First-principles data

| compound | symmetry | method | remark | result |
|---|---|---|---|---|
| SnAgCuY$_2$ | Pm, no. 6 | LDA | - | electronic DOS in a window of about ±0.4 eV centered on the Fermi energy 0.672 states/eV per atom |
| SnCdAsSb | I2$_1$2$_1$2$_1$, no. 24 | mBJ | doubtful: so small a gap may close between the k-points | calculated electronic band gap 0.09 eV |